crystal; case; theory; remark; O 1s XPS binding energy shift (initial-state approximation) referenced to the mean of all O sites in the defect-free film [eV]; initial-state O 1s core-level binding energy shift relative to the same atom in the defect-free structure [eV]
amorphous In-Ga-Zn oxide (In:Ga:Zn = 2:1:1); "O atom (bonded to 4 In; 3.69 Å from the defect) at interstitial H (charge -1; as a hydroxyl; nearest metals In at 2.8 Å, In at 2.8 Å, In at 2.9 Å, In at 3.0 Å and In at 3.1 Å)"; r2SCAN; "not checked against measurements; a learned potential made the glass; it may ionize in a larger cell; metals trap two of the electrons, and in HSE06 such forms are almost never as stable as charge +1; includes a lasting rearrangement of the glass; without the cell's charged background, about 0.2 eV higher per unit of positive charge; with the core hole its sign may differ"; -0.05; -0.47
amorphous In-Ga-Zn oxide (In:Ga:Zn = 3:1:2); "O atom (bonded to 1 In, 1 Ga and 1 Zn; 2.64 Å from the defect) at interstitial H (charge -1; as H on metal; nearest metals In at 1.7 Å, Ga at 1.9 Å, Zn at 2.9 Å, Ga at 3.0 Å and Ga at 3.2 Å)"; r2SCAN; "not checked against measurements; a learned potential made the glass; usually not the lowest form at this charge; without the cell's charged background, about 0.2 eV higher per unit of positive charge; with the core hole its sign may differ"; -0.35; -0.18
amorphous In-Ga-Zn-O (In:Ga:Zn = 1:3:2); "O atom (bonded to 2 Ga and 1 Zn; 3.26 Å from the defect) at an O vacancy holding one H (charge +1; as H on metal; the missing O was bonded to 2 Ga and 1 Zn; nearest metals Ga at 1.9 Å, Zn at 1.9 Å, Ga at 2.4 Å, Ga at 3.7 Å and Zn at 3.9 Å)"; r2SCAN; "not checked against measurements; a learned potential made the glass; without the cell's charged background, about 0.2 eV higher per unit of positive charge; with the core hole its sign may differ"; -0.08; 0.17
amorphous Ga2O3; "O atom (bonded to 3 Ga; 2.76 Å from the defect) at interstitial H (charge +1; as a hydroxyl; nearest metals Ga at 2.4 Å, Ga at 2.5 Å, Ga at 2.8 Å, Ga at 3.3 Å and Ga at 3.3 Å)"; r2SCAN; "not checked against measurements; a learned potential made the glass; includes a lasting rearrangement of the glass; without the cell's charged background, about 0.2 eV higher per unit of positive charge; with the core hole its sign may differ"; -0.34; -0.44
amorphous In-Ga-Zn-O (In:Ga:Zn = 1:1:2); "O atom (bonded to 2 In and 2 Zn; 2.97 Å from the defect) at interstitial H (charge -1; as H on metal; nearest metals Zn at 1.7 Å, Ga at 1.7 Å, Zn at 2.9 Å, Zn at 3.0 Å and In at 3.3 Å)"; r2SCAN; "not checked against measurements; a learned potential made the glass; usually not the lowest form at this charge; includes a lasting rearrangement of the glass; without the cell's charged background, about 0.2 eV higher per unit of positive charge; with the core hole its sign may differ"; 0.12; -0.07
amorphous In-Ga-Zn-O (In:Ga:Zn = 5:1:6); "O atom (bonded to 1 In and 3 Zn; 2.63 Å from the defect) at an O vacancy (charge +2; the missing O was bonded to 1 In and 3 Zn; nearest metals Zn at 2.0 Å, In at 2.3 Å, Zn at 2.4 Å, Zn at 2.5 Å and In at 3.6 Å)"; r2SCAN; "not checked against measurements; a learned potential made the glass; without the cell's charged background, about 0.2 eV higher per unit of positive charge; with the core hole its sign may differ"; 0.15; 0.82
amorphous In2O3; "O atom (bonded to 5 In; to 4 In without the defect; 3.62 Å from the defect) at interstitial H (charge -1; as a hydroxyl; nearest metals In at 2.6 Å, In at 2.7 Å, In at 2.8 Å, In at 2.9 Å and In at 2.9 Å)"; r2SCAN; "not checked against measurements; a learned potential made the glass; it may ionize in a larger cell; metals trap two of the electrons, and in HSE06 such forms are almost never as stable as charge +1; includes a lasting rearrangement of the glass; without the cell's charged background, about 0.2 eV higher per unit of positive charge; with the core hole its sign may differ"; -0.15; 0.57
amorphous Ga-Zn-O with Ga:Zn = 2:1; "O atom (of a hydroxyl; neighbours Ga at 1.85 Å (which has 4 O), Ga at 1.97 Å (4 O); H at 0.984 Å; 0.98 Å from the defect) at interstitial H (charge -1; as a hydroxyl; nearest metals Ga at 2.5 Å, Ga at 2.5 Å, Zn at 2.9 Å, Ga at 3.0 Å and Ga at 3.2 Å)"; r2SCAN; "not checked against measurements; a learned potential made the glass; metals trap two of the electrons, and in HSE06 such forms are almost never as stable as charge +1; includes a lasting rearrangement of the glass; without the cell's charged background, about 0.2 eV higher per unit of positive charge; with the core hole its sign may differ"; 0.93; 0.62
amorphous In-Ga-Zn-O (In:Ga:Zn = 5:1:3); "O atom (bonded to 2 In and 2 Zn; 3.88 Å from the defect) at interstitial H (charge -1; as a hydroxyl; nearest metals Zn at 2.4 Å, Zn at 2.4 Å, In at 2.7 Å, In at 2.7 Å and Ga at 2.7 Å)"; r2SCAN; "not checked against measurements; a learned potential made the glass; it may ionize in a larger cell; metals trap two of the electrons, and in HSE06 such forms are almost never as stable as charge +1; without the cell's charged background, about 0.2 eV higher per unit of positive charge; with the core hole its sign may differ"; 0.17; -0.18
amorphous In-Ga-Zn-O (In:Ga:Zn = 1:1:4); "O atom (neighbours Zn at 1.88 Å (which has 4 O), Zn at 1.92 Å (4 O), In at 2.27 Å (6 O), Zn at 2.47 Å (4 O); 2.57 Å from the defect) at an O vacancy holding one H (charge -1; as H on metal; the missing O was bonded to 4 Zn; nearest metals Zn at 1.1 Å, Zn at 1.6 Å, Zn at 2.2 Å, Zn at 3.2 Å and Zn at 3.3 Å)"; r2SCAN; "not checked against measurements; a learned potential made the glass; metals trap two of the electrons, and in HSE06 such forms are almost never as stable as charge +1; includes a lasting rearrangement of the glass; without the cell's charged background, about 0.2 eV higher per unit of positive charge; with the core hole its sign may differ"; -0.63; -0.89
amorphous In-Zn-O with In:Zn = 1:3; "O atom (bonded to 1 In and 3 Zn; 2.73 Å from the defect) (the lower in shift of 2 such) at an O vacancy holding two H (charge 0; as two H on metals; the missing O was bonded to 2 In and 2 Zn; nearest metals Zn at 1.9 Å, Zn at 2.3 Å, In at 2.4 Å, In at 2.6 Å and Zn at 2.7 Å)"; r2SCAN; "not checked against measurements; a learned potential made the glass; includes a lasting rearrangement of the glass; with the core hole its sign may differ"; -0.24; -0.15
amorphous InGaZnO4 of low density (5.24 g/cm³); "O atom (neighbours Ga at 1.87 Å (which has 3 O), In at 2.11 Å (4 O), In at 2.22 Å (4 O); 2.26 Å from the defect) at an O vacancy holding one H (charge +1; as H on metal; the missing O was bonded to 1 In, 1 Ga and 1 Zn; nearest metals Ga at 1.6 Å, Zn at 2.1 Å, In at 2.5 Å, Zn at 3.0 Å and In at 3.6 Å)"; r2SCAN; "not checked against measurements; a learned potential made the glass; without the cell's charged background, about 0.2 eV higher per unit of positive charge; with the core hole its sign may differ"; 0.38; 0.46
amorphous In-Ga-Zn oxide (In:Ga:Zn = 4:2:3); "O atom (bonded to 1 In and 2 Ga; 2.41 Å from the defect) at interstitial H (charge -1; as H on metal; nearest metals In at 1.7 Å, In at 2.1 Å, Zn at 2.9 Å, Ga at 3.0 Å and In at 3.1 Å)"; r2SCAN; "not checked against measurements; a learned potential made the glass; usually not the lowest form at this charge; without the cell's charged background, about 0.2 eV higher per unit of positive charge; with the core hole its sign may differ"; 0.53; 0.19
amorphous In-Zn-O with In:Zn = 1:1; "O atom (bonded to 1 In and 3 Zn; 2.93 Å from the defect) at an O vacancy holding one H (charge +1; as H on metal; the missing O was bonded to 1 In and 3 Zn; nearest metals Zn at 1.9 Å, In at 1.9 Å, Zn at 2.1 Å, Zn at 2.6 Å and Zn at 3.3 Å)"; r2SCAN; "not checked against measurements; a learned potential made the glass; without the cell's charged background, about 0.2 eV higher per unit of positive charge; with the core hole its sign may differ"; -0.06; -0.12
amorphous In-Ga-Zn-O (In:Ga:Zn = 2:1:3); "O atom (bonded to 2 In and 2 Zn; 3.32 Å from the defect) at interstitial H (charge +1; as a hydroxyl; nearest metals In at 2.3 Å, Zn at 2.5 Å, In at 2.6 Å, Zn at 3.0 Å and In at 3.1 Å)"; r2SCAN; "not checked against measurements; a learned potential made the glass; without the cell's charged background, about 0.2 eV higher per unit of positive charge; with the core hole its sign may differ"; 0.21; -0.01
amorphous In-Ga-O with In:Ga = 1:1; "O atom (bonded to 3 In and 1 Ga; 2.89 Å from the defect) at an O vacancy holding one H (charge +1; as H on metal; the missing O was bonded to 4 In; nearest metals In at 2.2 Å, In at 2.3 Å, In at 2.4 Å, In at 2.5 Å and In at 3.7 Å)"; r2SCAN; "not checked against measurements; a learned potential made the glass; without the cell's charged background, about 0.2 eV higher per unit of positive charge; with the core hole its sign may differ"; -0.12; 0.04
amorphous In-Ga-O with In:Ga = 3:1; "O atom (bonded to 2 In and 1 Ga; 3.09 Å from the defect) at an O vacancy holding one H (charge -1; as H on metal; the missing O was bonded to 3 In and 1 Ga; nearest metals Ga at 1.6 Å, In at 2.3 Å, In at 2.6 Å, In at 3.0 Å and In at 3.6 Å)"; r2SCAN; "not checked against measurements; a learned potential made the glass; it may ionize in a larger cell; metals trap two of the electrons, and in HSE06 such forms are almost never as stable as charge +1; without the cell's charged background, about 0.2 eV higher per unit of positive charge; with the core hole its sign may differ"; 0.13; 0.30
amorphous In-Ga-Zn-O (In:Ga:Zn = 10:1:1); "O atom (bonded to 3 In; 3.38 Å from the defect) at an O vacancy (charge +2; the missing O was bonded to 4 In; nearest metals In at 2.1 Å, In at 2.4 Å, In at 2.6 Å, In at 2.6 Å and Zn at 3.4 Å)"; r2SCAN; "not checked against measurements; a learned potential made the glass; without the cell's charged background, about 0.2 eV higher per unit of positive charge; with the core hole its sign may differ"; -0.27; 0.07
amorphous In-Ga-Zn oxide (In:Ga:Zn = 3:1:1); "O atom (bonded to 3 In and 1 Zn; 3.48 Å from the defect) at an O vacancy (charge +2; the missing O was bonded to 2 In and 2 Zn; nearest metals In at 2.2 Å, In at 2.3 Å, Zn at 2.4 Å, Zn at 2.8 Å and Zn at 3.0 Å)"; r2SCAN; "not checked against measurements; a learned potential made the glass; without the cell's charged background, about 0.2 eV higher per unit of positive charge; with the core hole its sign may differ"; 0.20; 0.29
amorphous In-Ga-O with In:Ga = 2:1; "O atom (bonded to 3 In and 1 Ga; 3.02 Å from the defect) at interstitial H (charge -1; as H on metal; nearest metals In at 1.9 Å, In at 2.0 Å, In at 2.4 Å, Ga at 2.7 Å and Ga at 3.2 Å)"; r2SCAN; "not checked against measurements; a learned potential made the glass; usually not the lowest form at this charge; without the cell's charged background, about 0.2 eV higher per unit of positive charge; with the core hole its sign may differ"; 0.18; -0.06
amorphous In-Zn-O with In:Zn = 1:2; "O atom (bonded to 1 In and 3 Zn; 3.79 Å from the defect) at an O vacancy (charge +2; the missing O was bonded to 1 In and 3 Zn; nearest metals In at 2.3 Å, Zn at 2.4 Å, Zn at 2.5 Å, Zn at 2.7 Å and Zn at 3.3 Å)"; r2SCAN; "not checked against measurements; a learned potential made the glass; without the cell's charged background, about 0.2 eV higher per unit of positive charge; with the core hole its sign may differ"; -0.06; 0.15
amorphous In-Ga-Zn-O (In:Ga:Zn = 2:3:1); "O atom (bonded to 2 In and 1 Zn; 3.98 Å from the defect) at interstitial H (charge -1; as a hydroxyl; nearest metals Zn at 2.5 Å, Ga at 2.6 Å, In at 2.8 Å, In at 2.9 Å and In at 3.0 Å)"; r2SCAN; "not checked against measurements; a learned potential made the glass; metals trap two of the electrons, and in HSE06 such forms are almost never as stable as charge +1; includes a lasting rearrangement of the glass; without the cell's charged background, about 0.2 eV higher per unit of positive charge; with the core hole its sign may differ"; -0.35; 0.07
amorphous Ga-Zn-O with Ga:Zn = 1:5; "O atom (bonded to 1 Ga and 3 Zn; 3.42 Å from the defect) at an O vacancy holding one H (charge -1; as H on metal; the missing O was bonded to 4 Zn; nearest metals Zn at 1.4 Å, Zn at 1.6 Å, Zn at 1.8 Å, Zn at 2.2 Å and Zn at 3.6 Å)"; r2SCAN; "not checked against measurements; a learned potential made the glass; metals trap two of the electrons, and in HSE06 such forms are almost never as stable as charge +1; without the cell's charged background, about 0.2 eV higher per unit of positive charge; with the core hole its sign may differ"; 0.23; -0.24